Calculated properties

tetragonal Pt8Ti in I4/mmm, cell and coordinates from the r²SCAN meta-GGA; r2SCAN; Sharvin conductance per unit area through the (001) plane 1.03 ×10¹⁵ S/m²; Sharvin conductance per unit area through the (100) plane 0.956 ×10¹⁵ S/m²; Sharvin conductance per unit area through the (110) plane 0.948 ×10¹⁵ S/m²; Sharvin conductance per unit area through the (101) plane 1.03 ×10¹⁵ S/m²; Sharvin conductance per unit area through the (111) plane 1.02 ×10¹⁵ S/m²